DFT results

At the optB88-vdW//rev-vdW-DF2 level, the step in which adsorbed AlH$_{3}$ and adsorbed NiCl$_{2}$ react to give adsorbed AlH$_{3}$Cl and adsorbed NiCl on Al-terminated NiAl(100) (remark: the same calculation in rev-vdW-DF2 missed its lab check) shows an activation barrier from the separately adsorbed reactants of 0.48 eV.
At the HSE06 hybrid DFT level, a defect pair of a gallium-on-antimony antisite defect and the antimony vacancy in zinc-blende GaSb (lowest-energy configuration for each charge state) (remark: not checked against measurements) shows a transition level above valence band (0/-1) of 0.00 eV, a pressure coefficient of the transition level's height above the valence band (0/-1) of -2 meV/GPa and a pressure coefficient of the transition level's depth below the conduction band (0/-1) of 155 meV/GPa.
According to r²SCAN on HSE06 geometries, a defect pair of a substitutional silicon impurity at the arsenic site and the arsenic vacancy in zinc-blende GaAs (charge -1, spin 1/2, about C1 symmetry, nucleus: Ga with 3 As at 2.51 to 2.65 Å and 1 Ga at 2.90 Å, 3.57 Å from the atom with the most spin) (remark: this charge is never the stable one) has a net spin on the atom (in its Voronoi cell) of 0.041 electrons.
According to TASK on r²SCAN geometries, GaSb (F-43m) with Se on 3.12% of the Sb sites (5.5×10²⁰ cm⁻³) (periodic array of neutral dopants, at the undoped r2SCAN+rVV10 lattice, no spin-orbit coupling) (remark: the same calculation in HSE06 missed its lab check; the mass is rough, as the band is strongly mixed; the sampled k-points may miss some valleys) has an optical effective mass of the electrons of 0.198 m_e and a unscreened plasma energy of 1.96 eV.